1. vacancy-compensated La-doped Pca2₁ Hf<sub>0.5</sub>Zr<sub>0.5</sub>O<sub>2</sub>, La on 6.25% of cation sites and vacancies on 1.56% of O sites, stress-free, one SQS (Hf<sub>15</sub>Zr<sub>15</sub>La<sub>2</sub>O<sub>63</sub>), homogeneous switching, polar layers become spacers and spacers become polar: r²SCAN+rVV10 (remark: this method missed its lab check; real films switch at far lower fields) intrinsic coercive field from the maximum slope of the switching path, forward 11.0 MV/cm, ideal coercive field from the steepest point of the switching energy profile, backward 5.1 MV/cm